Computed values

compound, system, theory, remark, net Bader charge of the phosphorus atom under attack [e], Bader net atomic charge q(O) of the double-bond oxygen [e], Bader charge on the attacking H atom of the molecule [e], Bader effective charge of the H atom that undergoes transfer [e]
"P-doped silica glass (PSG, atomic P/Si = 1/8, Si32P4O74 supercell)", "reaction P=O + H2 → P(H)-OH of one molecule with one P=O bond, at one 1.45 Å bond picked as typical, with the attacked P bonded to O at 1.45, O at 1.57, O at 1.57 and O at 1.58 Å, and the double bond's O to 1 P, with the molecule beside it, before it reacts", r2SCAN+rVV10, the glass is a bond-switching model, 3.76, -1.47, 0.00, 0.00